DFT results

According to DFT-r2SCAN, an O atom (bonded to 1 In, 1 Ga and 1 Zn; 2.93 Å from the defect) at an O vacancy holding one H (charge -1; as H on metal; the missing O was bonded to 2 In, 1 Ga and 1 Zn; nearest metals Zn at 2.1 Å, Ga at 2.2 Å, In at 2.6 Å, Ga at 3.2 Å and In at 3.2 Å) in reduced-density amorphous InGaZnO₄ (ρ = 4.75 g cm⁻³) (remark: not checked against measurements; a learned potential made the glass; it may ionize in a larger cell; metals trap two of the electrons, and in HSE06 such forms are almost never as stable as charge +1; includes a lasting rearrangement of the glass; without the cell's charged background, about 0.2 eV higher per unit of positive charge; with the core hole its sign may differ) has an O 1s binding energy shift in the initial-state approximation, relative to the O mean in the pristine film of -0.12 eV and an O 1s binding energy shift in the initial-state approximation, relative to the same atom without the defect of 0.03 eV.